compound & symmetry & theory & remark & result \\
\hline
Gd2RuO6 & C2/c & r2SCAN & - & oxygen 2p occupation number per atom 4.8; occupied O 2p band center relative to the valence band maximum -2.96 eV \\
Ge5AsTe4 & I4/mmm & r2SCAN+rVV10 & metallic, and in good metals electrons carry most of the heat & Pugh's ductility index (B/G) 2.12; vl 3.52 km/s; shear sound velocity 1.90 km/s; average sound speed v_avg 2.12 km/s; Debye temperature θD 216 K; lower limit of lattice thermal conductivity 0.48 W m⁻¹ K⁻¹ \\